Simulation summary

r²SCAN molecular dynamics run on Si(111), with one H on each top Si atom, then modified (H replaced by Br: 7.8 per nm²), recoil ejection of SiBr from the surface, kick along the outward normal to the group SiBr as a whole, which has 3 Si-Si bonds to the surface and whose Si lies 2.23 Å below the highest atom, 1.15 nm² cell at 0 K, one trajectory after a recoil of 16.16 eV finished: largest displacement in the slab (as the SiBr comes clear) = 0.50 Å
r²SCAN molecular dynamics run on HF-dosed α-cristobalite SiO2(101) (4.9 nm⁻² HF on a surface with 4.9 nm⁻² F), recoil ejection of HF from the surface, E_recoil = 1.106 eV applied to HF as a whole along the outward surface normal, no covalent bond to the surface, F 1.21 Å below the topmost atom, 1.63 nm² surface cell, 0 K, one trajectory (remark: may be off, as the trajectory didn't conserve energy well) finished: largest displacement in the slab (as the HF comes clear) = 0.67 Å